DFT results

r2SCAN+rVV10 gives the reaction Si-O + HCl → Si-Cl + H-O of one molecule with one Si-O bond in amorphous SiOCN with 11% H (modelled as Si40O40N18C10H14) (at one 1.6 Å bond picked as typical, with the attacked Si bonded to 4 O, and the leaving O to 2 Si at an angle of 142° to the bond, before the molecule comes) (remark: the glass is a bond-switching model) a Bader charge of the attacked Si of 3.25 e and a Bader charge of the leaving O of -1.63 e.

r2SCAN+rVV10 predicts that the reaction Si-Si + CH3OH → Si-OCH3 + H-Si of one molecule with one Si-Si bond in a-Si:H (10% H, H₁₂Si₁₀₈ cell) (at one 2.47 Å bond picked for a low transition state, with the attacked Si bonded to 4 Si, and the leaving Si to 4 Si at angles of 102°, 104° and 135° to the bond, in the product) (remark: a learned potential made the glass) has a Bader charge of the attacked Si of 0.72 e, a Bader charge of the leaving Si of 0.87 e, a Bader charge of the molecule's O of -1.43 e and a Bader charge of the transferred H of -0.65 e.

r2SCAN+rVV10 gives the reaction Si-N + HCl → Si-Cl + H-N of one molecule with one Si-N bond in amorphous Si₅₂N₅₆H₁₆ (a model of Si-rich SiN:H at 13 at.% H concentration) (at one 1.73 Å bond picked as typical, with the attacked Si bonded to 1 H, 2 N and 1 Si, and the leaving N to 3 Si at angles of 108° and 127° to the bond, with the molecule beside it, before it reacts) (remark: the glass is a bond-switching model) a Bader charge of the attacked Si of 1.91 e, a Bader charge of the leaving N of -2.32 e, a Bader charge of the molecule's Cl of -0.42 e and a Bader charge of the transferred H of 0.36 e.